First-principles data

Formula & Space group & Case & Method & Result \\
\hline
triiron boride (Fe₃B) & I4̄2m, tetragonal & (100) in-plane biaxial strain of -1.2% & MVS & density of states within about 0.4 eV of the Fermi energy 0.531 states/eV per atom; degree of spin polarisation around EF -35.43 %; max. atomic spin moment ms 2.525 μ_B \\
Ba₄CuAgIn₂O₈ & I4/mmm, tetragonal & - & DFT (PBEsol) & density of states within about 0.4 eV of the Fermi energy 0.339 states/eV per atom \\
UCo₃ & R3̄m, rhombohedral & (0001) in-plane biaxial strain of +3% & DFT (PBEsol) & density of states within about 0.4 eV of the Fermi energy 1.744 states/eV per atom; strain-induced change in total energy 29.17 meV per atom; average in-plane stress (σxx + σyy)/2 (tensile > 0) 11.58 GPa \\
ScCo₂C & P6₂22, hexagonal & at a pressure of 7.5 GPa & r2SCAN meta-GGA & density of states within about 0.4 eV of the Fermi energy 0.788 states/eV per atom \\
MgCu5S3Te3 & P3m1 & - & HSE06 hybrid DFT & density of states within about 0.4 eV of the Fermi energy 0.508 states/eV per atom \\
W₂MoSiC₄ & P3m1, trigonal & -3% biaxial (0001) strain at constant perpendicular cell length & r2SCAN-L & density of states within about 0.4 eV of the Fermi energy 0.478 states/eV per atom \\
Sn3Pb3C4Ge2 & P3m1 & at 1 GPa & HSE06 hybrid DFT & density of states within about 0.4 eV of the Fermi energy 0.135 states/eV per atom \\
Pt₆Cu₈SnPb & P1̄, triclinic & (001) in-plane biaxial strain of -0.5% & HSE06 hybrid DFT & density of states within about 0.4 eV of the Fermi energy 0.234 states/eV per atom \\